Simulation summary

r2SCAN meta-GGA run on cubic Pb4OF6 (P-43m) finished: formation enthalpy = -2.3 eV atom⁻¹
r2SCAN meta-GGA run on CuTiN2 (P63/mmc) finished: formation enthalpy = -0.5 eV atom⁻¹
r2SCAN meta-GGA run on orthorhombic CdPd2Sr2 (Immm) finished: formation enthalpy = -0.6 eV atom⁻¹
r2SCAN+rVV10 run on CrRh2Te4 (C2/m) finished: formation enthalpy = -0.4 eV atom⁻¹
r2SCAN+rVV10 run on orthorhombic Ni4Y4I (Immm) finished: formation enthalpy = -0.5 eV atom⁻¹
r2SCAN meta-GGA run on monoclinic Zr3CuPS4 (P2/m) finished: formation enthalpy = -1.5 eV atom⁻¹
r2SCAN meta-GGA run on cubic RhAcSi (P213) finished: formation enthalpy = -1.0 eV atom⁻¹
r2SCAN meta-GGA run on tetragonal PdSi39 (I-4) finished: formation enthalpy = 0.0 eV atom⁻¹
DFT (PBEsol) run on tetragonal SnCuLaSb (P4/nmm) finished: formation enthalpy = -0.6 eV atom⁻¹
r2SCAN meta-GGA run on rhombohedral Sn2Zr2C (R-3m) finished: formation enthalpy = -0.6 eV atom⁻¹
r2SCAN meta-GGA run on rhombohedral TiZr2HgS6 (R-3m) finished: formation enthalpy = -1.5 eV atom⁻¹
r2SCAN meta-GGA run on tetragonal LaBiP2O8 (I-4m2) finished: formation enthalpy = -2.7 eV atom⁻¹
r2SCAN+D4 run on beta-TeO2 finished: formation enthalpy = -1.1 eV atom⁻¹ [experiment: formation enthalpy = -77.1 kcal/mol, or -1.11 eV/atom (tellurite)]
r2SCAN+rVV10 run on tetragonal AlKTe2 (I4/mcm) finished: formation enthalpy = -1.0 eV atom⁻¹
r2SCAN+rVV10 run on trigonal TbNa3ICl5 (P3c1) finished: formation enthalpy = -2.2 eV atom⁻¹
r2SCAN+rVV10 run on PbInF7 (P21/c) finished: formation enthalpy = -2.4 eV atom⁻¹
r2SCAN meta-GGA run on tetragonal Sn2InPtAc (P4mm) finished: formation enthalpy = -0.8 eV atom⁻¹
r2SCAN+rVV10 run on trigonal BiSrSbO6 (P312) finished: formation enthalpy = -1.8 eV atom⁻¹
r2SCAN+rVV10 run on KHgSbSe3 (P21/c) finished: formation enthalpy = -0.6 eV atom⁻¹
DFT (PBE) run on cubic CeN (Fm-3m) finished: formation enthalpy = -1.5 eV atom⁻¹ [experiment: formation enthalpy = -78.2 kcal/mol (298 K)]
r2SCAN meta-GGA run on rhombohedral In2CuTlSe4 (R3m) finished: formation enthalpy = -0.5 eV atom⁻¹
r2SCAN meta-GGA run on rhombohedral ZnRbP3O9 (R32) finished: formation enthalpy = -2.3 eV atom⁻¹
r2SCAN+rVV10 run on RbCu2Si (R-3m) finished: formation enthalpy = 0.0 eV atom⁻¹
r2SCAN meta-GGA run on trigonal Nb6Li5KO12 (P-3m1) finished: formation enthalpy = -2.6 eV atom⁻¹
r2SCAN meta-GGA run on tetragonal PtLuCa (I4/mmm) finished: formation enthalpy = -0.9 eV atom⁻¹
r2SCAN+rVV10 run on orthorhombic Sn4Ca3S7 (Imm2) finished: formation enthalpy = -1.3 eV atom⁻¹
r2SCAN+rVV10 run on orthorhombic ZnBeBa4P4 (I222) finished: formation enthalpy = -1.1 eV atom⁻¹
r2SCAN meta-GGA run on monoclinic Rb3MoO5H (C2) finished: formation enthalpy = -2.0 eV atom⁻¹
r2SCAN meta-GGA run on monoclinic ScCu2TmS4 (P2/m) finished: formation enthalpy = -1.5 eV atom⁻¹
DFT (PBE) run on trigonal Sn4Au5Cs (P-3m1) finished: formation enthalpy = -0.1 eV atom⁻¹
r2SCAN meta-GGA run on rhombohedral PtBa2 (R-3m) finished: formation enthalpy = -0.7 eV atom⁻¹
DFT (PBE) run on cubic Pb3Y (Pm-3m) finished: formation enthalpy = -0.3 eV atom⁻¹ [experiment: formation enthalpy = -112.1 kJ/mol, or -0.2905 eV/atom (direct isoperibol calorimetry)]